First-principles data

[DFT (r2SCAN)] Zr₂Fe₃Ir (R3̄m, #166): maximum local moment m_max = 2.73 μB, volume magnetization μ0M = 0.83 T, Fermi-level spin polarization magnitude = 16 %, magnetic energy difference ΔE = E_other − EFM (lowest-energy other order) = 32 meV per magnetic atom
[DFT (r2SCAN)] Tb₃Co₂Zn₃ (Cmcm, #63) (remark: 4f moments left out): maximum local moment m_max = 1.31 μB, volume magnetization μ0M = 0.00 T, Fermi-level spin polarization magnitude = 0.00 %, magnetic energy difference ΔE = E_other − EFM (lowest-energy other order) = -19 meV per magnetic atom
[DFT (r2SCAN)] Fe₆Ga₂B (Fm3̄m, #225): maximum local moment m_max = 2.47 μB, volume magnetization μ0M = 1.61 T, Fermi-level spin polarization magnitude = 59 %
[r²SCAN+U] BaMnV₂O₈ (C2/c, #15) (remark: the magnetic order is undecided): maximum local moment m_max = 2.55 μB, volume magnetization μ0M = 0.20 T, magnetic energy difference ΔE = E_other − EFM (lowest-energy other order) = 0.0 meV per magnetic atom
[DFT (r2SCAN)] ZrMn₄Ga₄Al₄ (I4/mmm, #139): maximum local moment m_max = 2.79 μB, volume magnetization μ0M = 0.62 T, Fermi-level spin polarization magnitude = 21 %, magnetic energy difference ΔE = E_other − EFM (lowest-energy other order) = 44 meV per magnetic atom
[r²SCAN+rVV10] AgFeCl5 (C2/c): maximum local moment m_max = 3.72 μB, volume magnetization μ0M = 0.00 T, magnetic energy difference ΔE = E_other − EFM (lowest-energy other order) = -36 meV per magnetic atom
[r²SCAN+rVV10] La₃TiO (Pm3̄m, #221): maximum local moment m_max = 1.92 μB, volume magnetization μ0M = 0.00 T, Fermi-level spin polarization magnitude = 0.00 %, magnetic energy difference ΔE = E_other − EFM (lowest-energy other order) = -127 meV per magnetic atom
[DFT (r2SCAN)] MnGaGe (P4/nmm, #129): maximum local moment m_max = 3.42 μB, volume magnetization μ0M = 0.00 T, Fermi-level spin polarization magnitude = 0.00 %, magnetic energy difference ΔE = E_other − EFM (lowest-energy other order) = -18 meV per magnetic atom; vs experiment: ordered moment = 1.66 μB (Cu2Sb type, for Mn, M(I) site), saturation magnetisation = 0.417 T (293 K)
[DFT (r2SCAN)] Co3Ni5 (Cmmm): maximum local moment m_max = 2.03 μB, volume magnetization μ0M = 1.28 T, Fermi-level spin polarization magnitude = 66 %, magnetic energy difference ΔE = E_other − EFM (lowest-energy other order) = 97 meV per magnetic atom
[DFT (r2SCAN)] ScHf₄TaGe₄ (P4/m, #83): maximum local moment m_max = 0.15 μB, volume magnetization μ0M = 0.05 T, Fermi-level spin polarization magnitude = 12 %
[DFT (r2SCAN)] Ti₄MnRu₃ (P4/mmm, #123) (remark: the magnetic order is undecided): maximum local moment m_max = 2.58 μB, volume magnetization μ0M = 0.11 T, Fermi-level spin polarization magnitude = 24 %, magnetic energy difference ΔE = E_other − EFM (lowest-energy other order) = 5 meV per magnetic atom
[DFT (r2SCAN)] Dy₆TlSi₂ (P6̄2m, #189) (remark: 4f moments left out): maximum local moment m_max = 0.41 μB, volume magnetization μ0M = 0.24 T, Fermi-level spin polarization magnitude = 91 %, magnetic energy difference ΔE = E_other − EFM (lowest-energy other order) = 18 meV per magnetic atom
[r²SCAN+rVV10] Ti₃GaO (Pm3̄m, #221) (remark: the magnetic order is undecided): maximum local moment m_max = 0.54 μB, volume magnetization μ0M = 0.47 T, Fermi-level spin polarization magnitude = 22 %, magnetic energy difference ΔE = E_other − EFM (lowest-energy other order) = 7 meV per magnetic atom
[r²SCAN+U] NiMnSb₂O₆ (C2/c, #15): maximum local moment m_max = 2.75 μB, volume magnetization μ0M = 0.49 T, magnetic energy difference ΔE = E_other − EFM (lowest-energy other order) = 6 meV per magnetic atom
[r²SCAN+U] Na3V3O8 (P-3): maximum local moment m_max = 1.47 μB, volume magnetization μ0M = 0.00 T, magnetic energy difference ΔE = E_other − EFM (lowest-energy other order) = -3 meV per magnetic atom
[r²SCAN+U+rVV10] Y₃VO₆ (R3̄, #148) (remark: the magnetic order is undecided): maximum local moment m_max = 1.59 μB, volume magnetization μ0M = 0.00 T, magnetic energy difference ΔE = E_other − EFM (lowest-energy other order) = 0.0 meV per magnetic atom